DFT-PBEsol run on Fe2CoAl in Immm finished: mean current spin polarization ⟨P⟩ (e-ph scattering only) = 57 %, maximum current spin polarization in any direction (electron–phonon scattering only) = 83 %, magnitude of the average transport spin polarization (electron–phonon scattering only) = 57 %, ρ_el-ph (T = 300 K, lowest-resistivity direction) = 9.82 μΩ·cm
DFT-PBEsol run on IrCo5 in C2/m, monoclinic finished: mean current spin polarization ⟨P⟩ (e-ph scattering only) = 30 %, maximum current spin polarization in any direction (electron–phonon scattering only) = 45 %, magnitude of the average transport spin polarization (electron–phonon scattering only) = 30 %, ρ_el-ph (T = 300 K, lowest-resistivity direction) = 14.26 μΩ·cm